First-principles data

* InGaZnO4 in a low-density amorphous state at 5.24 g/cm³, In atom (bonded to 5 O at 2.08 to 2.17 Å), pristine, quenched model 1: LAK on r2SCAN geometries (remark: such values missed their lab check, which had only other elements; a learned potential made the glass) ¹¹⁵In quadrupole coupling C_Q (eQV_zz/h) -206 MHz